Calculated properties

Na2MoReO6 in P2_1/c, monoclinic by r²SCAN+U -> mean atomic volume 11 Å³ per atom
La2Rh3AuGe4 in P-4m2 by r2SCAN meta-GGA -> mean atomic volume 19 Å³ per atom
RaSrMn2O6 in P6_3/mmc, hexagonal by r²SCAN+U -> mean atomic volume 13 Å³ per atom
CaNiF4 in C2/c, monoclinic by r²SCAN+U -> mean atomic volume 12 Å³ per atom